orthorhombic ScNbO4 (Cmmm), +1.6% uniaxial strain along [100] | DFT-PBEsol | distance from oxygen to the furthest atom in its first coordination sphere 2.139 Å | mean lateral strain ε_lat -0.220 %
monoclinic RuO4 (C2/c), -1% biaxial strain in the (001) plane | HSE06+D3 | distance from oxygen to the furthest atom in its first coordination sphere 1.670 Å | out-of-plane strain normal to (001) 0.498 %